At the transition-state theory on RPBE with PBEsol's prefactor level, a single zirconium adatom at the B-type step edge, with its triangular microfacet, on palladium (111) (remark: the same calculation in r2SCAN+rVV10 missed its lab check on barriers; the search for paths was incomplete; the adatom is metastable, as it's lower once it enters or rearranges the surface; a saddle lies slightly off the traced path; the slab's magnetism may be an artefact; only a scale, as the barrier is under 3 kT) shows a rate per path of hopping on the terrace (25 °C) of 2e+11 s⁻¹, a rate per path of hopping on the terrace (100 °C) of 3.5e+11 s⁻¹, a rate per path of hopping on the terrace (250 °C) of 6.4e+11 s⁻¹ and a rate per path of hopping on the terrace (400 °C) of 9.1e+11 s⁻¹.
According to transition-state theory on RPBE with r²SCAN+rVV10's prefactor, a single Pd adatom at a close-packed step of Mo(110) (remark: the same calculation in r2SCAN+rVV10 missed its lab check on barriers) has a rate per path of hopping on the terrace (25 °C) of 200000 s⁻¹, a rate per path of hopping on the terrace (100 °C) of 4.8e+06 s⁻¹, a rate per path of hopping on the terrace (250 °C) of 1.8e+08 s⁻¹ and a rate per path of hopping on the terrace (400 °C) of 1.3e+09 s⁻¹.